First-principles data

crystal, space group, theory, result
Na2MgMoO5, No. 129, DFT-r2SCAN, calculated smallest valence-to-conduction band separation at the same k-point 2.83 eV
GePO2F5, No. 24, DFT-HSE06, calculated smallest valence-to-conduction band separation at the same k-point 6.83 eV
SO3I2Cl, P-1, HSE06+D3, calculated smallest valence-to-conduction band separation at the same k-point 1.35 eV; theoretical density 3.89 g/cm3; decomposition energy (negative if stable) 59 meV/atom
AlNbO4, No. 58, r2SCAN+rVV10, calculated smallest valence-to-conduction band separation at the same k-point 3.62 eV
Mn3FeAsSe3, No. 8, DFT-HSE06, calculated smallest valence-to-conduction band separation at the same k-point 1.80 eV
Rb2Pt3Se4, No. 69, DFT-HSE06, calculated smallest valence-to-conduction band separation at the same k-point 2.20 eV; theoretical density 6.93 g/cm3; decomposition energy (negative if stable) -29 meV/atom
RhSbTe, P213, DFT-HSE06, calculated smallest valence-to-conduction band separation at the same k-point 1.00 eV
Ba2OICl, No. 46, DFT-HSE06, calculated smallest valence-to-conduction band separation at the same k-point 4.59 eV